Simulation summary

pristine Cu(110), Cl atom (in ClMoO2; bonded to Mo, and to Cu of the surface) of the adsorbed product of the step MoO2Cl2 → MoO2Cl* + Cl*, at a coverage of 0.93/nm²; r2SCAN ΔSCF on r2SCAN+rVV10 geometries (remark: its lab check passed, but had no case like this; not fully relaxed in its magnetic state; the product may have lower forms); core-level Cl 2p3/2 binding energy (from the Fermi level, calibrated to one measured line) 198.95 eV
V_O–H complex near the o-Hf$_{0.5}$Zr$_{0.5}$O$_2$(100)/a-SiO$_2$ interface, 5.9 Å from interface 1, on the orthorhombic Hf$_{0.5}$Zr$_{0.5}$O$_2$ side; DFT (r2SCAN) (remark: one site in one model; not checked against measurements); passivation reaction energy (negative if exothermic) exchanging atoms with H2 molecules (Fermi level at mid-gap of orthorhombic Hf0.5Zr0.5O2) -0.82 eV
α-Al$_2$O$_3$ (space group R$\bar{3}$c, No. 167), carbon incorporated on the oxygen sublattice paired with carbon incorporated on the oxygen sublattice, charge +1, C1 symmetry, atom: the other of the defect's two C, with 1 C, 3 Al and 1 O as neighbours; DFT (r2SCAN); on-site force constant (stiffest axis, with all other atoms held) 54.8 eV/Å²; on-site force constant (middle axis, with all other atoms held) 19.0 eV/Å²; on-site force constant (softest axis, with all other atoms held) 10.5 eV/Å²
zinc on the silicon site near the interface of a-SiO$_2$ on a-InGaZnO$_4$, 1.0 Å deep in the a-SiO$_2$ layer measured from interface 1, bonded to 4 O; HISS (remark: one site in one model; a metastable level in HSE06; not converged with the cell's size; the same calculation in HSE06 missed its lab check); transition level above valence band of amorphous InGaZnO4 (0/-1) 1.03 eV; transition level above valence band of amorphous InGaZnO4 (-1/-2) 1.69 eV
O on Te's site beside O on Te's site in the same plane in free-standing monolayer 2H-MoTe2; r2SCAN+rVV10; most stable charge with Fermi level in mid gap 0.00 e
bare Ir(111) surface, band of the up-and-down vibration of H bonded to three Ir (mixed with the in-plane vibration of H bonded to three Ir; 2 modes per cell) at the reacting site after the step SiH3* → SiH2* + H* (earlier: SiH4 dissociates at its bond to H), simulation cell of 1.0 nm²; r2SCAN+rVV10 (remark: not checked against measurements; one H had left the Si atom beforehand, which the equation doesn't show; the product may have lower forms); infrared intensity (per cell, field normal to the surface) 0.8 km/mol
exchange reaction InF3(g) + SnCl4(g) → InClF2(g) + SnCl3F(g); ωB97X-D3(BJ); In-F distance (reacting bond in the first reactant) 1.92 Å; In-F Mayer bond order (reacting bond in the first reactant) 0.91; Hirshfeld charge on the In in the first reactant 0.99 e; Sn-Cl distance (reacting bond in the second reactant) 2.28 Å; Sn-Cl Mayer bond order (reacting bond in the second reactant) 1.04; Hirshfeld charge on the Sn in the second reactant 0.56 e
F-for-O substitution in amorphous In-Ga oxide with 3 In to every 1 Ga, on O site, pre-defect bond distances to Ga/In/In = 1.82/2.23/2.24 Å, E$_C$ − E$_F$ = 0, w.r.t. ½F$_2$ and ½O$_2$; HISS (remark: a learned potential made the glass; not checked against measurements; one site in one model); formation energy (charge +1) -1.17 eV
wurtzite AlN, silicon incorporated on the aluminum sublattice paired with boron incorporated on the aluminum sublattice, charge 0, spin 1/2, about C1 symmetry, nucleus: Al with 4 N at 1.89 to 1.92 Å, 3.11 Å from the atom with the most spin; r2SCAN on HSE06 geometries; quadrupole coupling eQVzz/h of ²⁷Al 2.01 MHz; net spin on the atom (in its Voronoi cell) 0.014 electrons
clean (100) surface of NiO, etch step CH2F2(g) → CH2F (on 1 Ni and 1 O) + F (on 1 Ni) (CH2F2 breaking its C-F bond), cell area 1.38 nm²; r2SCAN+rVV10 (remark: no Hubbard U); Bader charge of the reacting Ni atom at the transition state 1.34 e; Bader charge of the reacting O atom at the transition state -1.14 e; Bader charge of the reacting C atom at the transition state 0.85 e; Bader charge of the reacting F atom at the transition state -0.66 e
4H-SiC (space group P63mc), Cd on Si's site, 4H polytype, hexagonal (h) Si site, charge +1, 3 unpaired electrons, no free-carrier scattering, averaged over directions; PBEsol (partly with r2SCAN force constants) + T-matrix and Boltzmann transport (remark: the same calculation in r2SCAN missed its lab check on dopants that give free carriers; the defect's scattering is probably a little low; leaves out scattering by the defect's spin or reorientation; from a small supercell, whose images affect the defect strongly; sensitive to a small gap between the defect's levels); threshold defect concentration (lowering the lattice thermal conductivity at 300 K by 10%) 1.2e+18 cm⁻³; threshold defect concentration (lowering the lattice thermal conductivity at 300 K by 50%) 3.8e+19 cm⁻³
the reactant complex of the gas-phase insertion Pt(CH3)2(CO)2 + SiCl2 → Pt(SiCl2CH3)(CH3)(CO)2, singlet; PW6B95-D3(BJ)//ωB97X-D3(BJ) (remark: not checked against measurements); enthalpy at 298 K relative to the separated reactants -51.7 kJ/mol
Ag on Mo's site in amorphous Mo2C, mean over sites; PBEsol on r2SCAN geometries (remark: not checked against measurements; a learned potential made the glass; sites were chosen for an easy hop of the host's atom); binding energy to a neighbouring Mo vacancy (positive if they attract) 0.40 eV
amorphous Si2N2O with 1.7 NH2, 3.4 OH and 3.4 NH per nm², F atom (bonded to C; one of 6 alike) of intact adsorbed hexafluoroacetylacetone (enol), coverage 0.85 per nm²; HSE06 ΔSCF on r2SCAN+rVV10 geometries (remark: its lab check passed, but had no case like this; one small patch, and a learned potential made the glass; the surface is metastable, as it has a lower form; at best metastable, as a reacted form is lower); core-level F 1s binding energy (from the vacuum level of the adsorbate-free surface, calibrated to one measured line) 693.28 eV
SiO$_2$/GaN (polar faces), Si atom (bonded to 3 O at 1.60 to 1.72 Å and 1 N at 1.73 Å; 1.5 Å from the defect's centre; 1.0 Å into the amorphous SiO2 from the interface at the N face (000-1) of GaN) at an O vacancy (charge +2; 1.7 Å into the amorphous SiO2 from the interface at the N face (000-1) of GaN) in a stack; r2SCAN ΔSCF on HSE06 geometries (remark: atoms' shifts narrowly missed their lab check; one small model of the interface; atoms move off their sites; the frozen core made Si's shifts 12% too large in test molecules); core-level Si 2p binding-energy shift (relative to the same atom without the defect) 2.14 eV
Zn$_{0.67}$Mg$_{0.33}$O (wurtzite), In content 8.33% of cation sites, compensating cation vacancies 4.17% of cation sites, zero stress, single Zn$_{26}$Mg$_{16}$In$_4$O$_{48}$ SQS, homogeneous polarization switching via the nonpolar h-BN-like phase; HSE06 on r2SCAN+rVV10 geometries (remark: not checked against measurements); switching barrier 13.2 meV per formula unit
bare β-Ga2O3(010), ordered monolayer of the thiol C6H6S (R-SH → RS* + H*, R = phenyl, H* on a surface anion), 2.91 molecules per nm², 2 per cell; BEEF-vdW on rev-vdW-DF2 geometries (remark: not checked against measurements; the uncoated surface has a lower, rebuilt form); reaction energy per molecule (from the uncoated surface and the gas, negative if favourable) -2.07 eV
α-As$_2$Te$_3$, nickel incorporated on the arsenic sublattice, 4i lattice site, nearest-neighbour shell of 6 Te atoms, mean separation 2.88 Å; r2SCAN+rVV10 (remark: this charge state isn't settled); distance from the Ni atom to its nearest neighbour, Te (charge -1) 2.63 Å; displacement of the Ni atom from the lattice site (charge -1) 0.12 Å
the gas-phase dissociative ionization e⁻ + SeH(NHtBu) → Se(NHtBu)⁺ + H + 2 e⁻; PBE0-D3(BJ)//ωB97X-D3(BJ) (remark: not checked against measurements); thermochemical threshold energy at 0 K 10.41 eV
gaseous Mo(C6H6)(CO)3, name: (benzene)tricarbonylmolybdenum; binary-encounter-Bethe (BEB) theory on G0W0 levels//ωB97X-D3(BJ) (remark: not checked against measurements); total electron-impact ionization cross section at 8 eV 0.412 Å²; total electron-impact ionization cross section at 10 eV 1.74 Å²; total electron-impact ionization cross section at 12 eV 3.11 Å²; total electron-impact ionization cross section at 15 eV 5.65 Å²; total electron-impact ionization cross section at 20 eV 11.6 Å²; total electron-impact ionization cross section at 30 eV 20.4 Å²
AlN with dual cation substitution by Zn (12.5%) and W (4.17%) in the layered-hexagonal (h-BN-type) phase, layers held planar, 0 GPa, Al$_{40}$Zn$_6$W$_2$N$_{48}$ quasirandom supercell, single configuration; HSE06 on r2SCAN+rVV10 geometries (remark: not checked against measurements); highest filled level relative to the wurtzite phase's (aligned at the anions) 0.70 eV; lowest empty level relative to the wurtzite phase's (aligned at the anions) -0.06 eV
reaction Cu(P(CH3)3)(acac)* → Cu(P(CH3)3)* + acac* on Al-terminated θ-CuAl2(001) precovered with 5.5 CH3 per nm², 1.83 nm² cell, acac: acetylacetonate; harmonic transition-state theory on RPBE//rev-vdW-DF2 (remark: the surface itself rearranges; the layer rearranges into a higher form than its reference, and a lower one may exist; it may split as it lands; only an estimate, as no saddle converged; may be too fast, as any rise to the separated fragments isn't counted; the reactant is unbound in this method, so this means little); log10 of the forward rate constant in s⁻¹ (200 °C) 11.3; log10 of the forward rate constant in s⁻¹ (300 °C) 11.6; log10 of the forward rate constant in s⁻¹ (400 °C) 11.8
α-cristobalite SiO$_2$(101) at a hydroxyl coverage of 4.9 nm⁻² (one OH per silanol Si), reaction O-Si(SiCl3)Cl2* + N2H4 → O-Si(SiCl3)Cl(NHNH2)* + HCl (co-reactant's ligand exchange; following O-H* + Si2Cl6 → O-Si(SiCl3)Cl2* + HCl; the grafted Si is bonded to one O of the surface; SiCl3 = trichlorosilyl), simulation cell of area 1.63 nm²; HSE06-D3(BJ)//r2SCAN+rVV10 (remark: the saddle covers only part of the step); theoretical gap of the thin slab with its surface states (at the transition state) 5.36 eV
hydroxylated m-HfO$_2$($\bar{1}$11) with 2.3 terminal and 2.3 bridging OH groups per nm², reaction O-H* + Sb(OEt)3 → O-Sb(OEt)2* + EtOH (first ligand exchange), surface supercell of 1.31 nm²; RPBE//r2SCAN+rVV10 (remark: r2SCAN+rVV10 missed its lab check on barriers; crowded by its periodic images; other bonds change too; the saddle may be that of another motion); activation barrier (from the adsorbed state) 0.43 eV; transition-state energy (relative to the separated reactants) 0.23 eV; reverse barrier (from the adsorbed products) 0.34 eV
gaseous ReO3Me, name: methyltrioxorhenium; binary-encounter-Bethe (BEB) theory on G0W0 levels//ωB97X-D3(BJ) (remark: not checked against measurements); electron-impact ionization rate coefficient (Maxwellian electrons, kT = 2 eV) 1.1e-16 m³/s; electron-impact ionization rate coefficient (Maxwellian electrons, kT = 3 eV) 1.3e-15 m³/s; electron-impact ionization rate coefficient (Maxwellian electrons, kT = 5 eV) 1.1e-14 m³/s; electron-impact ionization rate coefficient (Maxwellian electrons, kT = 10 eV) 6.7e-14 m³/s
Al$_2$Pt (space group Fm$\bar{3}$m, No. 225), silicon incorporated on the platinum sublattice, element-rich limits at μ$_i$ = μ$_i$(pure element) or where a vacancy formation energy reaches zero, other compounds neglected; PBEsol on r2SCAN geometries (remark: not checked against measurements); solution energy (Pt-rich, Si from bulk Si) 1.88 eV; solution energy (Al-rich, Si from bulk Si) -0.71 eV
aqueous cleavage of the Si-Ge bond of Si(OH)2-Ge on an edge of a ten-atom cage cut from silicon and capped with H, as on a (100) face, with Si elsewhere (a cluster model of SiGe) by water, 3 additional explicit water molecules, pure water, associative mechanism; PBE0-D3(BJ)/SMD//B3LYP-D4 (remark: this method missed its lab check; ωB97M-V's barriers for Ge and SiGe are far above those from measured etch rates); Gibbs energy barrier at 25 °C (largest rise from the reactants or any minimum reached first) 50.3 kJ/mol; log10 of the Eyring rate per bond in s⁻¹ (25 °C, in pure water) 4.0
amorphous oxide of In and Ga in the atomic ratio 1:1, O atom (bonded to 2 In and 1 Ga; to 2 In and 2 Ga without the defect; 2.73 Å from the defect) at an O vacancy with one H 3.4 Å away (charge -1; as H on metal; the missing O was bonded to 3 In and 1 Ga; the metals nearest to the vacant site are In at 1.5 Å, In at 2.0 Å, Ga at 2.2 Å, In at 3.3 Å and Ga at 3.6 Å); DFT (r2SCAN) (remark: not checked against measurements; a learned potential made the glass; metals trap two of the electrons, and in HSE06 such forms are almost never as stable as charge +1; without the cell's charged background, about 0.2 eV higher per unit of positive charge; with the core hole its sign may differ); initial-state O 1s binding-energy shift (relative to its element's mean in the defect-free film) 0.09 eV; initial-state O 1s binding-energy shift (relative to the same atom without the defect) -0.05 eV
a regular Si-Si bond with added H near the interface of SiO2 on Si0.5Ge0.5(001) strained to Si, 1.6 Å into the Si0.5Ge0.5 from interface 1; hybrid DFT (HSE06) (remark: one site in one model; its depth differs with its charge); net spin moment (charge state 0) 1 μB; length of the H atom's shortest bond, to Si (charge state 0) 1.480 Å; intrinsic atomic orbital (IAO) charge of the H atom (charge state 0) -0.16 e; largest Hirshfeld spin of one atom, on Ge (charge state 0) 0.42 μB
gaseous RuO3F2, name: difluorotrioxoruthenium; G0W0@ωB97X-D3(BJ)//ωB97X-D3(BJ) (remark: not checked against measurements; spin-contaminated); binding energy of occupied level 7 (counted from the highest, with levels of like energy grouped) 15.2 eV; binding energy of occupied level 8 (counted from the highest, with levels of like energy grouped) 15.5 eV; binding energy of occupied level 9 (counted from the highest, with levels of like energy grouped) 18.3 eV; binding energy of occupied level 10 (counted from the highest, with levels of like energy grouped) 18.3 eV; binding energy of occupied level 11 (counted from the highest, with levels of like energy grouped) 18.7 eV; binding energy of occupied level 12 (counted from the highest, with levels of like energy grouped) 30.6 eV
amorphous indium gallium zinc oxide with an atomic ratio of In:Ga:Zn = 1:4:1, Ga atom (with a share of the trapped electrons; neighbours O at 1.89, 1.94 and 2.01 Å; nearest metal Ga at 2.56 Å; 1.5 Å from the defect) at an O vacancy holding one H (charge -1; as H on metal; the missing O was bonded to 3 Ga and 1 Zn; nearest metals Ga at 1.5 Å, Ga at 1.8 Å, Zn at 2.2 Å, Ga at 2.4 Å and Zn at 3.4 Å); HSE06 on r2SCAN geometries (remark: such values missed their lab check; a learned potential made the glass; it may ionize in a larger cell; metals trap two of the electrons, and in HSE06 such forms are almost never as stable as charge +1); quadrupole coupling C_Q of ⁷¹Ga 27.9 MHz; field-gradient asymmetry η 0.59
the gas-phase ligand exchange SiH2(OCH3)2 + SiH4 → SiH3OCH3 + SiH3OCH3; PBE0-D3(BJ)//ωB97X-D3(BJ) (remark: not checked against measurements); reaction enthalpy at 298 K 29.5 kJ/mol